compound, system, functional, remark, Hf 4f7/2 chemical shift referenced to the substrate's own Hf 4f7/2 line [eV]
"hydroxyl-terminated monoclinic HfO₂ (1̄11) (terminal OH: 2.3 nm⁻², bridging OH: 2.3 nm⁻², H₂O: 2.3 nm⁻²)", "surface Hf atom (bonded to 7 O, and to F of the adsorbate; 2.4 Å below the adsorbate-free surface's top heavy atom) beside reacted XeF2 (split into Xe (with no bond to the surface) and 2 × F (on Hf)), adsorbed at a surface density of 0.76 × 10¹⁴ per cm²", PBEsol ΔSCF on r²SCAN+rVV10 geometries, "its lab check passed, but had no case like this; other products may be lower; less sure for a transition metal in a compound", 0.49